Task: estimate the EV93 result for the (101) face of intermetallic Ti5AlPb2 (#140) (11.6 Å thick film).
Answer: density of electronic states g(E) within roughly 0.2 eV on either side of the Fermi level 1.258 states/eV per atom

Task: estimate the DFT (PBEsol) result for intermetallic Ir2PdGa3 (#123).
Answer: density of electronic states g(E) within roughly 0.2 eV on either side of the Fermi level 0.245 states/eV per atom, G_Hill 60.99 GPa, Young's modulus (Voigt–Reuss–Hill average) 166.7 GPa, C11 356.5 GPa, C12 106.4 GPa and C13 177.5 GPa

Task: estimate the r2SCAN+rVV10 result for the (100) face of strontium nickel silicide SrNi2Si (#59) (6.0 Å thick film).
Answer: density of electronic states g(E) within roughly 0.2 eV on either side of the Fermi level 0.621 states/eV per atom

Q: What does HISS give for the (001) face of intermetallic Mg6Pt5Ag (#10) (20.5 Å thick film)?
A: The density of electronic states g(E) within roughly 0.2 eV on either side of the Fermi level is 0.232 states/eV per atom.

Task: estimate the optB86b-vdW result for the (110) surface of WFe2Al (P4/mmm) (8.1 Å film).
Answer: density of electronic states g(E) within roughly 0.2 eV on either side of the Fermi level 0.681 states/eV per atom

Task: estimate the PBEsol+SOC result for intermetallic LiCeSn2 (#63).
Answer: density of electronic states g(E) within roughly 0.2 eV on either side of the Fermi level 2.436 states/eV per atom, highest spin moment of any atom 0.778 μ_B and maximum absolute local orbital moment 0.884 μ_B

Task: estimate the DFT-LDA result for the (0001) face of Fe (#166) (13.5 Å thick film).
Answer: density of electronic states g(E) within roughly 0.2 eV on either side of the Fermi level 1.414 states/eV per atom

Q: What does DFT (PBEsol) give for a (100)-oriented slab of calcium iridium gallium silicide CaIr2GaSi (roughly 8 angstroms thick, using the ordered phase's crystallographic axes)?
A: The density of electronic states g(E) within roughly 0.2 eV on either side of the Fermi level is 0.445 states/eV per atom.

Q: What does DFT (PBEsol) give for the (001) surface of Au5Cu2 (C2/c) (3.6 Å film)?
A: The density of electronic states g(E) within roughly 0.2 eV on either side of the Fermi level is 0.370 states/eV per atom.

Q: What does HISS give for the (100) face of BaPt2GeBi (#11) (14.3 Å thick film)?
A: The density of electronic states g(E) within roughly 0.2 eV on either side of the Fermi level is 0.391 states/eV per atom.

Q: What does DFT (PBEsol) give for a (110) film of LaSb (about 15 Å thick, with Lu for the outermost La)?
A: The density of electronic states g(E) within roughly 0.2 eV on either side of the Fermi level is 0.577 states/eV per atom.

Q: What does HSE06 hybrid DFT give for the (110) face of Sc5As4Se (#87) (18.1 Å thick film)?
A: The density of electronic states g(E) within roughly 0.2 eV on either side of the Fermi level is 0.199 states/eV per atom.

Q: What does HSE06 hybrid DFT give for the (11-20) face of molybdenum cobalt nickel silicide Mo2CoNiSi2 (#160) (5.8 Å thick film)?
A: The density of electronic states g(E) within roughly 0.2 eV on either side of the Fermi level is 0.463 states/eV per atom.

Q: What does r2SCAN+rVV10 give for the (100) surface of LuCoH3 (Cmcm) (5.3 Å film)?
A: The density of electronic states g(E) within roughly 0.2 eV on either side of the Fermi level is 0.188 states/eV per atom and the highest spin moment of any atom is 1.322 μ_B.

Task: estimate the r2SCAN+SOC result for the (101) face of intermetallic Ru4RhAl5 (#83) (10.8 Å thick film).
Answer: density of electronic states g(E) within roughly 0.2 eV on either side of the Fermi level 0.741 states/eV per atom

Q: What does HSE06 hybrid DFT give for the (001) surface of SrCo4Ge6 (I-42m) (12.8 Å film)?
A: The density of electronic states g(E) within roughly 0.2 eV on either side of the Fermi level is 0.337 states/eV per atom.

Task: estimate the HSE06 hybrid DFT result for the strontium magnesium iridium oxide SrMgIrO6 (#149).
Answer: density of electronic states g(E) within roughly 0.2 eV on either side of the Fermi level 0.377 states/eV per atom

Task: estimate the HSE03 result for the (10-10) surface of YCuPb (P63mc) (11.8 Å film).
Answer: density of electronic states g(E) within roughly 0.2 eV on either side of the Fermi level 0.385 states/eV per atom

Q: What does mBEEF give for intermetallic Mg6ZnIn2 (#189)?
A: The density of electronic states g(E) within roughly 0.2 eV on either side of the Fermi level is 0.440 states/eV per atom.

Task: estimate the r2SCAN+D3(BJ)-ATM+SOC result for the (001) face of intermetallic Ca4IrCu (#15) (8.0 Å thick film).
Answer: density of electronic states g(E) within roughly 0.2 eV on either side of the Fermi level 0.726 states/eV per atom

Q: What does vdW-DF3-opt1 give for the (001) face of orthorhombic Cu3Ge (9.0 Å thick film)?
A: The density of electronic states g(E) within roughly 0.2 eV on either side of the Fermi level is 0.321 states/eV per atom.

Q: What does WC give for the (100) face of intermetallic AgIn4 (#87) (10.3 Å thick film) (remark: doubtful)?
A: The density of electronic states g(E) within roughly 0.2 eV on either side of the Fermi level is 0.364 states/eV per atom.

Q: What does DFT (PBEsol) give for Sc2PBi (#166)?
A: The density of electronic states g(E) within roughly 0.2 eV on either side of the Fermi level is 0.568 states/eV per atom, the average vF is 3.854 10⁵ m/s, the G_Hill is 25.68 GPa, the Young's modulus (Voigt–Reuss–Hill average) is 69.74 GPa, the C11 is 105.3 GPa and the C12 is 65.04 GPa.

Q: What does HSE06 hybrid DFT give for intermetallic CaPtAl (#129)?
A: The density of electronic states g(E) within roughly 0.2 eV on either side of the Fermi level is 0.407 states/eV per atom.